Task: estimate the HSE06-D3(BJ)//r2SCAN+rVV10 result for the reaction SiH3* → SiH2* + H* (decomposition of an adsorbed fragment; the group's H moves to a surface Si atom that is three or more bonds from its site) at the two atoms of one dimer (Si-SiH3 and Si-H) on otherwise clean 2×1-reconstructed Si(001) with one C atom at the closest like top site that shares no bond with the site (in-plane supercell area 2.36 nm²) (remark: r2SCAN+rVV10 missed its lab check on barriers; a bare dimer is flat rather than buckled in some state; a lower path may exist; a spin crossing wasn't calculated; a structure isn't fully relaxed; its electronic state is in doubt).
Answer: E_act 1.02 eV and reverse activation barrier Ea(rev) 0.41 eV

Q: What does r2SCAN on r2SCAN+rVV10 geometries give for a t-HfO₂ (001) slab in vacuum (P42/nmc, 6 cation layers) (Miller indices referred to a 3.6 × 3.6 × 5.2 Å cell, 2 HF adsorbed per 25 Å² surface cell on each side) (remark: not checked against measurements; the bare film is only metastable; it may have no barrier to the lower form; only metastable)?
A: The ΔE_ads per HF vs. the bare slab (exothermic if negative) is -1.681 eV.

Q: What does ωB97X-D3(BJ) give for gaseous Sn(OEt)4⁻ (doublet, anion of: tetraethoxotin)?
A: The ZPVE is 7.607 eV.

Task: estimate the HSE06 ΔSCF result for an added O atom (bonded to 1 H at 0.96 Å and 1 C at 1.40 Å with an angle of 110°; 0.5 Å into the amorphous SiO2 from the interface at the Si face (0001) of 4H-SiC) at a regular C-C bond with added O (charge 0; 0.5 Å into the 4H-SiC from the interface at the Si face (0001) of 4H-SiC) in a stack of SiO₂ on the {0001} faces of 4H-SiC (structural model 4) (remark: atoms' shifts narrowly missed their lab check; one small model of the interface; a bond of the stack has broken; the named bond stays whole, and another breaks).
Answer: O 1s binding energy shift relative to the average inside the defect-free amorphous SiO₂ -0.37 eV

Q: What does PBEsol on HSE06 geometries give for the Si-C pair (Si_Al–C_O) in sapphire (Al₂O₃) (charge +2, spin 1/2, about C1 symmetry, nucleus: C with 1 O at 1.53 Å, 1 Si at 1.87 Å and 2 Al at 2.07 to 2.09 Å, part of the defect and with the most spin)?
A: The carbon-13 contact hyperfine coupling is 58.7 MHz, the anisotropic ¹³C HFC A_aniso (A∥ = A_iso + 2A_aniso) is 65.5 MHz and the Voronoi spin population of the atom is 0.639 electrons.

Task: estimate the rev-vdW-DF2 result for the reaction Al(Me-amd)(C2H5)2* → Al(Me-amd)(C2H5)* + C2H5* on Al-terminated NiAl(100) (Me-amd: N,N'-dimethylacetamidinate) (remark: this method missed its lab check).
Answer: ETS − E(gas-phase reactant) -2.71 eV

Task: estimate the HSE06 on r2SCAN geometries result for a Zn atom (bonded to 4 O at 1.89 to 2.09 Å) in amorphous In-Ga-Zn-O (In:Ga:Zn = 1:4:1) (sample 8, generated by quenching, no defect introduced) (remark: such values missed their lab check; a learned potential made the glass).
Answer: ⁶⁷Zn quadrupolar coupling constant C_Q 24.5 MHz

Task: estimate the r²SCAN result for substitutional hydrogen on an oxygen site, H_O, in amorphous gallium tin zinc oxide (Ga:Sn:Zn = 1:2:4) (remark: a learned potential made the glass; not checked against measurements; the RPA puts such levels lower in energy; some of its traps are shallow in r2SCAN, and may ionise in a larger cell; at some sites another trap is over 1 eV lower).
Answer: standard deviation of the ε(+1/-1) transition level across defect sites 0.19 eV and std. dev. of ε(+1/-1) across sites, each charge state taken after any hop to lower energy 0.27 eV

Q: What does r2SCAN + one-dimensional multiphonon theory with HSE06 coupling give for the Mg-Hf pair (Mg_Si–Hf_Si) in beta-Si₃N₄ (P6₃/m, No. 176) (net spin moment: 1 μB for charge -1, 0 μB for charge -2) (remark: from an extrapolated curve; other routes probably dominate; near or past the s-wave limit, so it only shows fast capture; such values missed their lab check badly, and real capture can be far faster)?
A: The σp (direct multiphonon, 300 K, q = -2) is 5.1e-14 cm².

Task: estimate the DD-PBE0 on HSE06 geometries result for the Zn-Mg pair (Zn_Al–Mg_Al) in wurtzite AlN (charge 0, spin 1, about Cs symmetry, nucleus: Zn with 4 N at 1.93 to 2.13 Å, part of the defect, 2.06 Å from the atom with the most spin).
Answer: ⁶⁷Zn quadrupolar coupling constant CQ -40.4 MHz and Voronoi spin population of the atom 0.103 electrons

Q: What does HSE06 (relaxed in HSE06) give for interstitial O in amorphous InGaZnO₄ (cooling rate of 3 × 10¹² K/s) (at a site where it rests at charge 0 as a peroxide ion, with O bonded to Zn at 2.08 Å, Ga at 2.20 Å, Zn at 2.21 Å, and O bonded to Ga at 1.93 Å, In at 2.20 Å) (remark: a learned potential made the glass; not checked against measurements, and a related check on crystals missed; one site in one model; includes a lasting rearrangement of the glass)?
A: The effective U of the defect is -0.63 eV.

Q: What does rev-vdW-DF2 give for the band of the antisymmetric C-H stretch of CH3 bonded to Si (2 modes per cell) at the reacting site after the step SiHMe3 → SiMe3* + H* on bare Mo(110) (1.1 nm² cell) (remark: the product may have lower forms)?
A: The ⟨d⟩ of the stretching bonds is 1.102 Å.